Computed values

Crystal; Symmetry; Case; Theory; Remark; Result; experiment
Ga3InAs2Sb2; No. 160; -; r²SCAN; doubtful: two programs disagree under PBEsol; c-axis lattice parameter 41.69 angstrom; -
Co2BaF6; No. 162; +2.4% strain applied along the [11-20] axis; HSE; -; "c-axis lattice parameter 5.494 angstrom; density ρ 4.281 g/cm³; ⟨d_NN⟩ 2.113 angstrom; shortest Co–neighbor distance in the first coordination shell 2.050 angstrom; first-shell Co bond distance (max.) 2.071 angstrom; average strain perpendicular to the loading direction -0.936 %"; -
ordered Mg0.5Zn0.5O; No. 129; +1.5% strain applied along the [100] axis; r²SCAN; -; "c-axis lattice parameter 8.421 angstrom; density ρ 5.263 g/cm³; ⟨d_NN⟩ 2.094 angstrom; shortest O–neighbor distance in the first coordination shell 2.082 angstrom; first-shell O bond distance (max.) 2.136 angstrom; average strain perpendicular to the loading direction -0.363 %"; -
β-GaSe; P63/mmc; +2% biaxial strain in the (10-10) plane; HSE06+D3; -; "c-axis lattice parameter 16.73 angstrom; density ρ 4.754 g/cm³; ⟨d_NN⟩ 2.455 angstrom; shortest Ga–neighbor distance in the first coordination shell 2.454 angstrom; first-shell Ga bond distance (max.) 2.473 angstrom"; "unstrained GaSe (hexagonal, P63/mmc): density 5.03 g/cm³; unstrained GaSe (β (GaS type), P63/mmc): c = 15.94 Å (β assignment uncertain)"
cesium hexafluoroiodate(V) (CsIF6); No. 148; (10-10) biaxial strain, ε = -1%; r²SCAN; -; "c-axis lattice parameter 8.123 angstrom; density ρ 4.164 g/cm³; ⟨d_NN⟩ 2.135 angstrom; shortest F–neighbor distance in the first coordination shell 1.997 angstrom; first-shell F bond distance (max.) 1.998 angstrom; out-of-plane strain ε_⊥ for the (10-10) orientation 0.462 %"; -
magnesium germanium phosphide (MgGeP2); No. 115; -0.5% strain applied along the [100] axis; r²SCAN; -; "c-axis lattice parameter 5.931 angstrom; density ρ 3.022 g/cm³; ⟨d_NN⟩ 2.391 angstrom; shortest Mg–neighbor distance in the first coordination shell 2.495 angstrom; first-shell Mg bond distance (max.) 2.497 angstrom; average strain perpendicular to the loading direction 0.099 %"; unstrained MgGeP2 (sphalerite, F-43m): density 2.92 g/cm³ (298 K, X-ray)
silver tungsten sulfide (Ag2WS4); No. 121; +2% strain applied along the [100] axis; r²SCAN+rVV10; -; "c-axis lattice parameter 9.477 angstrom; density ρ 5.195 g/cm³; ⟨d_NN⟩ 2.321 angstrom; shortest S–neighbor distance in the first coordination shell 2.236 angstrom; first-shell S bond distance (max.) 2.542 angstrom; average strain perpendicular to the loading direction -0.686 %"; -
GaYN2; No. 115; -0.5% strain applied along the [100] axis; r²SCAN; -; "c-axis lattice parameter 4.875 angstrom; density ρ 5.298 g/cm³; ⟨d_NN⟩ 2.071 angstrom; shortest Ga–neighbor distance in the first coordination shell 2.018 angstrom; first-shell Ga bond distance (max.) 2.023 angstrom; average strain perpendicular to the loading direction 0.160 %"; -
CSe; No. 62; pressure: 1.5 GPa; r²SCAN+D3(BJ); doubtful; c-axis lattice parameter 3.862 angstrom; -
Nb5Ru; P4/mmm; +0.8% uniaxial strain along [100]; r²SCAN; -; "c-axis lattice parameter 9.818 angstrom; density ρ 9.080 g/cm³; ⟨d_NN⟩ 2.806 angstrom; shortest Nb–neighbor distance in the first coordination shell 2.779 angstrom; first-shell Nb bond distance (max.) 3.343 angstrom; average strain perpendicular to the loading direction -0.285 %"; -
AlCo2Si2; No. 164; (10-10) biaxial strain, ε = +1.5%; r²SCAN; -; "c-axis lattice parameter 4.652 angstrom; density ρ 5.432 g/cm³; ⟨d_NN⟩ 2.292 angstrom; shortest Si–neighbor distance in the first coordination shell 2.276 angstrom; first-shell Si bond distance (max.) 2.790 angstrom; out-of-plane strain ε_⊥ for the (10-10) orientation -0.863 %"; -
ZnN6; No. 5; -; r²SCAN; doubtful: two programs disagree under PBEsol; c-axis lattice parameter 7.189 angstrom; -
SnHgCuAgS4; No. 82; (100) biaxial strain, ε = +0.5%; r²SCAN; -; "c-axis lattice parameter 11.20 angstrom; density ρ 5.588 g/cm³; ⟨d_NN⟩ 2.380 angstrom; shortest Sn–neighbor distance in the first coordination shell 2.440 angstrom; first-shell Sn bond distance (max.) 2.441 angstrom; out-of-plane strain ε_⊥ for the (100) orientation -0.714 %"; -
ordered In0.4Al0.6N; No. 166; +1% strain applied along the [11-20] axis; r²SCAN; -; "c-axis lattice parameter 37.63 angstrom; density ρ 6.292 g/cm³; ⟨d_NN⟩ 2.101 angstrom; shortest In–neighbor distance in the first coordination shell 2.271 angstrom; first-shell In bond distance (max.) 2.283 angstrom; average strain perpendicular to the loading direction -0.218 %"; -
KBiHf2O6; P4mm; -; r²SCAN; doubtful; c-axis lattice parameter 4.150 angstrom; -
K2NiF4-type dicalcium silicate; -; (100) biaxial strain, ε = +2%; HSE; -; "c-axis lattice parameter 11.88 angstrom; density ρ 3.755 g/cm³; ⟨d_NN⟩ 1.967 angstrom; shortest O–neighbor distance in the first coordination shell 1.761 angstrom; first-shell O bond distance (max.) 1.822 angstrom; out-of-plane strain ε_⊥ for the (100) orientation -1.324 %"; "Ca2SiO4 (K2NiF4 type, I4/mmm): a = 3.564, c = 11.66 Å (synthesized at 22-26 GPa, powder X-ray diffraction); unstrained Ca2SiO4 (phase not stated): density 3.28 g/cm³ (293 K)"
ordered Ga0.5Al0.5N; No. 156; (10-10) biaxial strain, ε = +1.2%; r²SCAN; -; "c-axis lattice parameter 5.158 angstrom; density ρ 4.664 g/cm³; ⟨d_NN⟩ 1.915 angstrom; shortest Ga–neighbor distance in the first coordination shell 1.941 angstrom; first-shell Ga bond distance (max.) 1.981 angstrom; out-of-plane strain ε_⊥ for the (10-10) orientation -0.714 %"; -
KHS; R3m; -; r²SCAN; doubtful: two programs disagree under PBEsol; c-axis lattice parameter 9.790 angstrom; -
Hg2CuBS4; No. 82; +0.75% strain applied along the [100] axis; r²SCAN; -; "c-axis lattice parameter 10.15 angstrom; density ρ 6.509 g/cm³; ⟨d_NN⟩ 2.147 angstrom; shortest S–neighbor distance in the first coordination shell 1.943 angstrom; first-shell S bond distance (max.) 1.944 angstrom; average strain perpendicular to the loading direction -0.298 %"; -
PtBaGe3; No. 42; -; r²SCAN; -; "c-axis lattice parameter 10.25 angstrom; density ρ 8.433 g/cm³; ⟨d_NN⟩ 2.713 angstrom; average distance from Ba to its 17 nearest neighbors 3.479 angstrom"; -
PtAu4; I4/m; +0.75% biaxial strain in the (100) plane; r²SCAN; -; "c-axis lattice parameter 4.137 angstrom; density ρ 19.13 g/cm³; ⟨d_NN⟩ 2.856 angstrom; shortest Pt–neighbor distance in the first coordination shell 2.861 angstrom; first-shell Pt bond distance (max.) 2.908 angstrom; out-of-plane strain ε_⊥ for the (100) orientation -1.195 %"; -
Cs2K2ZnP2; R-3m; +1.5% biaxial strain in the (11-20) plane; r²SCAN; -; "c-axis lattice parameter 26.17 angstrom; density ρ 2.831 g/cm³; ⟨d_NN⟩ 2.900 angstrom; shortest P–neighbor distance in the first coordination shell 2.207 angstrom; first-shell P bond distance (max.) 2.207 angstrom; out-of-plane strain ε_⊥ for the (11-20) orientation -0.979 %"; -
δ′-dititanium nitride; -; (100) biaxial strain, ε = -3%; r²SCAN; -; "c-axis lattice parameter 8.588 angstrom; density ρ 5.027 g/cm³; ⟨d_NN⟩ 2.010 angstrom; shortest N–neighbor distance in the first coordination shell 2.007 angstrom; first-shell N bond distance (max.) 2.112 angstrom; out-of-plane strain ε_⊥ for the (100) orientation 2.119 %"; "unstrained Ti2N (P42/mnm): density 4.91 g/cm³ (X-ray density); unstrained Ti2N (δ, I41/amd): a = 4.149, c = 8.786 Å"
ferroelectric lithium niobate; No. 161; (11-20) biaxial strain, ε = +1%; HSE; -; "c-axis lattice parameter 13.98 angstrom; density ρ 4.599 g/cm³; ⟨d_NN⟩ 1.904 angstrom; shortest Li–neighbor distance in the first coordination shell 2.063 angstrom; first-shell Li bond distance (max.) 2.261 angstrom; out-of-plane strain ε_⊥ for the (11-20) orientation -0.592 %"; "unstrained LiNbO3 (R3c): c = 13.863 Å; unstrained LiNbO3 (trigonal, R3c): density 4.644 g/cm³ (293 K)"